First-principles data

- rhombohedral LaAlO$_3$ (R$\bar{3}$c, No. 167), vacancy–N complex (V$_\text{O}$–N$_\text{O}$): HSE (remark: N_O–v_O(+6) may not be converged; shallow levels aren't counted) maximum stable charge 6 e